{"compound": "freestanding (-111)-oriented monoclinic HfO2 (P21/c) thin film with a thickness of 3 cation layers", "system": "clean surface", "method": "r2SCAN+rVV10", "remark": "not checked against measurements", "surface excess stress parallel to the cell edge of length 6.69 Å (positive values indicate tension) [N/m]": 3.94, "diagonal component of the surface stress tensor perpendicular to the 6.69 Å lattice vector (tension taken as positive) [N/m]": 2.40, "magnitude of the shear component of the surface stress along the 6.69 Å axis [N/m]": 0.09}